First-principles data

Calculations on the aqueous reaction HCl + Cd(OH)(SH)(H2O)2 → H2S + CdCl(OH)(H2O)2 (undissociated molecules at 1 mol/L in pure water, no explicit solvent) with r²SCAN-D4/SMD//B3LYP-D4 (remark: checked against only a few measurements) yield a Gibbs free energy of reaction at 25 °C of -43.5 kJ/mol.
Calculations on the aqueous reaction CH3C(O)OOH + Ge(GeH3)(OGeH3)3 → CH3COOH + Ge(OGeH3)4 (undissociated molecules at 1 mol/L in pure water, no explicit solvent) with LC-ωPBE-D3(BJ)/SMD//B3LYP-D4 (remark: checked against only a few measurements) yield a Gibbs free energy of reaction at 25 °C of -372.6 kJ/mol.
With DLPNO-CCSD(T)/CBS//B3LYP-D4 plus ωB97M-V/SMD solvation, we obtain for the aqueous reaction HOOCCOOH + Ge(OH)3(OSiH3) → Ge(OH)3(OC(O)(C(O)(OH))) + SiH3(OH) (undissociated molecules at 1 mol/L in pure water, no explicit solvent) (remark: checked against only a few measurements) a Gibbs free energy of reaction at 25 °C of 18.2 kJ/mol.
Calculations on the aqueous reaction with reactants H2O2 and Cd(OH)(SeH)(H2O)2 and products H2O and Cd(OH)(OSeH)(H2O)2 (undissociated molecules at 1 mol/L in pure water, no explicit solvent) with ωB97M-V/SMD//B3LYP-D4 (remark: checked against only a few measurements) yield a Gibbs free energy of reaction at 25 °C of -124.0 kJ/mol and an electronic energy difference ΔE_el (products minus reactants) of -141.0 kJ/mol.
Calculations on the aqueous reaction SiF3(Si(GeH3)2(SiH3)) + H2O → SiF3(OH) + SiH(GeH3)2(SiH3) (undissociated molecules at 1 mol/L in pure water, no explicit solvent) with r²SCAN-D4/SMD//B3LYP-D4 (remark: checked against only a few measurements) yield a Gibbs free energy of reaction at 25 °C of -102.6 kJ/mol.
Calculations on the solution reaction HF + Zr(OH)3(OZrF2(OH)) → ZrF3(OH) + Zr(OH)4 (solvent: water) (undissociated molecules at 1 mol/L in pure water, no explicit solvent) with LC-ωPBE-D3(BJ)/SMD//B3LYP-D4 (remark: checked against only a few measurements; the continuum hydrates HF too weakly) yield a Gibbs free energy of reaction at 25 °C of -46.6 kJ/mol.
With ωB97M-V/SMD//B3LYP-D4, we obtain for the aqueous reaction NH2OH + SiH2(OH)(AsH2) → SiH2(OH)(ONH2) + AsH3 (undissociated molecules at 1 mol/L in pure water, no explicit solvent) (remark: checked against only a few measurements) a Gibbs free energy of reaction at 25 °C of -71.4 kJ/mol and an electronic energy difference ΔE_el (products minus reactants) of -67.0 kJ/mol.
Calculations on the aqueous reaction HF + C6H10O3Si2 (SMILES O[Si](O)(O[SiH3])c1ccccc1) → SiH3(OH) + C6H7FO2Si (SMILES O[Si](O)(F)c1ccccc1) (undissociated molecules at 1 mol/L in pure water, no explicit solvent) with ωB97M-V/C-PCM//B3LYP-D4 (remark: checked against only a few measurements) yield a Gibbs free energy of reaction at 25 °C of -26.1 kJ/mol.